DFT results

At the r2SCAN ΔSCF on r2SCAN+rVV10 geometries level, a B atom (bonded to 3 F, and to O of the surface) of intact adsorbed BF3 on Si0.5Ge0.5(100) with Si–OH and Ge–H on every dimer, alternating sides along the dimer row (adsorbed at an areal density of 0.82/nm²) (remark: its lab check passed, but had no case like this; one random arrangement of the alloy) shows an EB(B 1s) (adsorbate-free surface E_vac = 0, calibrated to one experimental line) of 199.15 eV. According to r2SCAN ΔSCF on r2SCAN+rVV10 geometries, a B atom (in BF2; bonded to 2 F, and to N of the surface) of reacted BF3 (split into BF2 (on N and Si) and F (on Si)) on bare β-Si3N4(0001) (coverage 0.67 per nm²) (remark: its lab check passed, but had no case like this; the surface is metastable, as it has a lower form; other products may be lower; less sure, as electrons probably drifted into a level that the hole pulls down) has an EB(B 1s) (adsorbate-free surface E_vac = 0, calibrated to one experimental line) of 200.11 eV. According to r2SCAN ΔSCF on r2SCAN+rVV10 geometries, a B atom (in BCl2; bonded to 2 Cl, and to O of the surface) of reacted BCl3 (split into BCl2 (on O) and Cl (on In)) on bare bixbyite In2O3(111) (coverage 0.56 per nm²) (remark: its lab check passed, but had no case like this; other products may be lower) has an EB(B 1s) (adsorbate-free surface E_vac = 0, calibrated to one experimental line) of 197.88 eV. At the HSE06 ΔSCF on r2SCAN+rVV10 geometries level, a B atom (in BH2; bonded to 2 H, and to O of the surface) of reacted B2H6 (split into BH2 (on Hf and O) and BH4 (on Hf)) on clean monoclinic HfO2(001) slab (adsorbed at an areal density of 0.95/nm²) (remark: its lab check passed, but had no case like this; the surface is metastable, as it has a lower form; other products may be lower) shows an EB(B 1s) (adsorbate-free surface E_vac = 0, calibrated to one experimental line) of 196.73 eV.